First-principles data

At the r2SCAN meta-GGA level, a neutral Ga-on-Pt antisite (Ga(Pt)) in Ga1 Pt2 Ti3 (P4/mmm) (24-atom cell, from the pure elements) shows a defect formation energy of 0.83 eV.
At the r2SCAN+D3(BJ) level, a neutral Se vacancy (V(Se)) (site 1 of 2) in ordered PtSSe0.5Te0.5 (P3m1) (36-atom cell) shows a DOS near EF (about ±0.4 eV) of 0.246 states/eV per atom.
At the r2SCAN meta-GGA level, ordered Hf0.5Ti2.5VN2 (Pm) shows a DOS near EF (about ±0.4 eV) of 0.534 states/eV per atom.
At the PET-MAD-S 1.6+D3(BJ) (machine-learned potential) level, Sn4PtS8Se2 (Cm) shows a lowest q = 0 optical phonon frequency ν_opt (minus sign if imaginary) of 36.09 1/cm.
At the DFT (PBEsol) level, a neutral Hf vacancy (Vac(Hf)) in Co4 Hf1 V1 (F-43m) (24-atom cell) (remark: doubtful) shows a cell spin magnetic moment of 0.000 Bohr magnetons.
According to HSE06 hybrid DFT, ordered Cd0.5Zn0.5SiAs2 (I-4) has a calculated largest Eg near the Fermi energy of 1.711 eV and a calculated ε(lowest unoccupied) − ε(highest occupied) of 1.711 eV.
According to HSE06 hybrid DFT, the (010) surface of Y2Rh2In (Immm) (11.6 Å film) has an E_vac − EF of 3.56 eV.
At the r2SCAN+rVV10 level, an Ag1 Co2 Ru1(11-20) slab (P3m1) (6.6 Å film) shows an E_vac − EF of 4.44 eV.
At the AM05 level, the (010) surface of MgHgS2 (Pna21) (12.2 Å film) shows an ionisation energy of 6.02 eV.
At the HISS level, the (100) surface of V5GaAl2 (I4/mmm) (7.3 Å film) shows an E_vac − EF of 4.49 eV.
According to DFT (PBEsol), a γ-MnO2(001) slab (C2/m) (19.6 Å film) (remark: not the ground state; doubtful) has an E_vac − EF of 6.70 eV. In the lab, MnO2 (β, P42/mnm) shows a work function of 5.38 eV (pyrolytic, n-type, high vacuum after heat treatment).
At the DFT (PBEsol) level, substitutional Bi on the Te site (Bi(Te)) (site 1 of 3) in ordered Mg0.5Cd0.5Se0.25Te0.75 (R3m) (1 in 12) (remark: doubtful: the moment doesn't fit the electron count, so bands are partly filled on this k-mesh) shows a cell spin magnetic moment of 0.555 Bohr magnetons and a largest atomic spin magnetic moment of 0.148 Bohr magnetons.
According to HSE06 hybrid DFT, Pd4AuIn (C2/m) (remark: doubtful: it includes the strain energy of another functional's geometry) has a ΔHf of -0.46 eV atom⁻¹.
According to SevenNet-0 (machine-learned potential), Al3 Co2 Ni3 (Amm2) (remark: doubtful: it relaxed to a cell whose proportions differ from the given one's by over 8%) has a G_Hill of 46.31 GPa, an aggregate Young's modulus Y (VRH) of 126.7 GPa, a highest Gamma-point phonon wavenumber of the calculated cell of 361.9 1/cm, an E_mix (ref. Co5Al3 and Ni5Al3, both Cmmm) of 26.63 meV per atom, a Poisson's ratio (Hill) of 0.368 and a vL (polycrystal) of 5.760 km/s.
At the DFT (PBEsol) level, a S4 Sn1 Y5(001) slab (I4/m) (11.2 Å film) shows an E_vac − EF of 3.11 eV.
At the DD-RSH-CAM level, substitutional Br on the Cl site (Br(Cl)) in Cl1 Cs1 F6 (R-3m) (1 in 4) shows a calculated largest Eg near the Fermi energy of 6.879 eV and a calculated ε(lowest unoccupied) − ε(highest occupied) of 6.879 eV.